Simulation summary

| Compound | Symmetry | Method | Result |
|---|---|---|---|
| F6IrLa | P-31c, No. 163 | r2SCAN meta-GGA | principal component of the electric field gradient at the iridium site 1.86 ×10²¹ V/m²; EFG asymmetry parameter η at the Ir site 0.00 |
| CrPtRh2 | I-4m2, No. 119 | r2SCAN meta-GGA | principal component of the electric field gradient at the platinum site 3.30 ×10²¹ V/m²; EFG asymmetry parameter η at the Pt site 0.00 |
| CaLaAu2Sb2 | P63/mmc | r²SCAN+rVV10 | principal component of the electric field gradient at the gold site 17.8 ×10²¹ V/m²; EFG asymmetry parameter η at the Au site 0.00; magnitude of CQ(Au) 235 MHz; highest NQR transition frequency for Au 117 MHz |
| Ge4IrRu3Y2 | P-4m2, No. 115 | r2SCAN meta-GGA | principal component of the electric field gradient at the iridium site 7.11 ×10²¹ V/m²; EFG asymmetry parameter η at the Ir site 0.00; magnitude of CQ(Ir) 140 MHz; highest NQR transition frequency for Ir 70.2 MHz |